{"formula": "HSnPO3", "case": "nanosheet, uniaxially strained in-plane by +2.25%, normal to a shortest lattice vector, remaining dimensions unchanged", "xc": "r2SCAN meta-GGA", "thickness between the outermost atoms [Å]": 4.685, "shortest bond length from Sn to its first coordination sphere [Å]": 2.114, "longest center-to-vertex distance in the Sn coordination polyhedron [Å]": 2.164}
{"formula": "NbO2 (niobium dioxide)", "case": "nanosheet, uniaxial strain εxx = +0.8%, x ∥ shortest lattice vector", "xc": "GGA-PBEsol", "thickness between the outermost atoms [Å]": 2.338}
{"formula": "Si3H", "case": "nanosheet, biaxial in-plane strain ε = -2%", "xc": "DFT-LDA", "thickness between the outermost atoms [Å]": 10.12, "shortest bond length from H to its first coordination sphere [Å]": 1.506, "longest center-to-vertex distance in the H coordination polyhedron [Å]": 1.506}
{"formula": "GaHO2", "case": "nanosheet, keeping the AuHO2 lattice", "xc": "GGA-PBE", "thickness between the outermost atoms [Å]": 0.833, "mean bond length between the Ga site and its 4 nearest neighbours [Å]": 1.961}
{"formula": "TlI (thallium(I) iodide)", "case": "nanosheet", "xc": "r2SCAN+rVV10", "remark": "doubtful: two programs disagree under rev-vdW-DF2", "thickness between the outermost atoms [Å]": 3.529}
{"formula": "Ga3As3H2", "case": "sheet", "xc": "GGA-PBEsol", "thickness between the outermost atoms [Å]": 10.46, "a [Å]": 4.009, "average distance from the As site to the atoms in its nearest-neighbour shell [Å]": 2.152}
{"formula": "WReO6", "case": "sheet, -1% biaxial strain in its plane", "xc": "GGA-PBEsol", "thickness between the outermost atoms [Å]": 6.290, "longest center-to-vertex distance in the O coordination polyhedron [Å]": 1.949}
{"formula": "SbVSe4", "case": "nanosheet, keeping the SbNbSe4 lattice", "xc": "GGA-PBE", "thickness between the outermost atoms [Å]": 3.018}
{"formula": "H3OBr", "case": "nanosheet", "xc": "GGA-PBE", "remark": "doubtful", "thickness between the outermost atoms [Å]": 3.131}
{"formula": "CAsH6F", "case": "nanosheet", "xc": "r2SCAN meta-GGA", "thickness between the outermost atoms [Å]": 2.694, "a [Å]": 5.330, "mean bond length between the As site and its 3 nearest neighbours [Å]": 1.551}
{"formula": "MoO3 (molybdenum(VI) oxide)", "case": "nanosheet, biaxial in-plane strain ε = +1%", "xc": "r2SCAN meta-GGA", "thickness between the outermost atoms [Å]": 6.221, "shortest bond length from O to its first coordination sphere [Å]": 1.670, "longest center-to-vertex distance in the O coordination polyhedron [Å]": 1.950}